Calculated properties

With harmonic transition-state theory on optB88-vdW//rev-vdW-DF2, we obtain for *SiCl₄ → *SiCl₃ + *Cl over Rh(211) (remark: the same calculation in rev-vdW-DF2 missed its lab check on barriers; the saddle is mainly another motion than the bond's breaking; further bonds break past the saddle) a log10 of the forward rate constant in s⁻¹ (200 °C) of 11.0, a log10 of the forward rate constant in s⁻¹ (300 °C) of 11.2, a log10 of the forward rate constant in s⁻¹ (400 °C) of 11.4, a log10 of the backward rate constant in s⁻¹ (300 °C, per site at unit coverages) of -6.7 and a log10 of the reaction probability per collision from the gas (300 °C) of 0.0. Calculations on CCCC* → 2 C2* on the Ru/Si-terminated (110) surface of CsCl-type RuSi with harmonic transition-state theory on RPBE//rev-vdW-DF2 (remark: the surface itself rearranges) yield a log10 of the forward rate constant in s⁻¹ (200 °C) of 1.8, a log10 of the forward rate constant in s⁻¹ (300 °C) of 3.8 and a log10 of the forward rate constant in s⁻¹ (400 °C) of 5.1. With harmonic transition-state theory on optB88-vdW//rev-vdW-DF2, we obtain for the reaction CCC* → C2* + C* on Si-terminated tetragonal WSi2(112) (remark: the same calculation in rev-vdW-DF2 missed its lab check on barriers; the surface itself rearranges) a log10 of the forward rate constant in s⁻¹ (200 °C) of -6.9, a log10 of the forward rate constant in s⁻¹ (300 °C) of -3.4, a log10 of the forward rate constant in s⁻¹ (400 °C) of -0.9 and a log10 of the backward rate constant in s⁻¹ (300 °C, per site at unit coverages) of 4.3. With harmonic transition-state theory on rev-vdW-DF2, we obtain for *CHCHCHCHCCH → *CHCCHCHCCH + *H over Mo(111) (remark: this method missed its lab check on barriers) a log10 of the forward rate constant in s⁻¹ (200 °C) of 13.0, a log10 of the forward rate constant in s⁻¹ (300 °C) of 13.0, a log10 of the forward rate constant in s⁻¹ (400 °C) of 13.0 and a log10 of the backward rate constant in s⁻¹ (300 °C, per site at unit coverages) of 2.4.